Calculated properties

transition-state theory on r2SCAN+rVV10 gives the reaction Mo(cht)(CO)3 → Mo(cht)(CO)2* + CO* (Mo(cht)(CO)3 = tricarbonyl(cycloheptatriene)molybdenum) on bare Mo(110) (1.12 nm² cell, gas at 10 Pa) (remark: this method missed its lab check on sticking probabilities; a higher saddle may lie on the way) a log10 of the reverse rate constant in s⁻¹ (250 °C) of 6.1.